In diffusion along the Σ3 (112)[1-10] symmetric tilt grain boundary in bcc Mo | RPBE (remark: the same calculation in r2SCAN missed its lab check) | In–V pair migration energy along [1-10] (Mo sites) 1.58 eV | In–V pair migration energy along [11-1] (Mo sites) 1.36 eV